First-principles data

## a single W adatom on Cu(111) under 1.5% of biaxial tension
RPBE results
remark: the same calculation in r2SCAN+rVV10 missed its lab check on metal adatoms
adsorption energy relative to the free atom (negative = bound): -2.624 eV